1. a regular As-As bond with added H near the interface of Al2O3 on As-terminated In0.5Ga0.5As(001), 1.2 Å into the In0.5Ga0.5As from interface 2, the lower As-terminated (001) face of In0.5Ga0.5As against Al2O3: TASK (remark: one site in one model; the passivant doesn't stay bonded at the defect; includes a wider rearrangement of the stack; the same calculation in HSE06 missed its lab check) E(+1/-1) − EV, with EV of In0.5Ga0.5As 0.43 eV